Simulation summary

[r²SCAN+rVV10] OH/H-terminated Si0.5Ge0.5(100) (OH on Si and H on Ge of each dimer, alternating sides along the row), surface Si atom (bonded to Si and 2 Ge, and to O of the adsorbate; 1.5 Å below the adsorbate-free surface's top heavy atom) beside reacted AlMe2(OiPr) (turned into C5H14AlO2 (with OH from the slab, on Si)), coverage 0.82 per nm² (remark: one random arrangement of the alloy; other products may be lower): bond length d(Si-Si) = 2.39 Å, d_min(Si–Ge) = 2.40 Å, maximum bond distance r_max(Si–Ge) = 2.46 Å, Si–O bond length to the adsorbate = 1.73 Å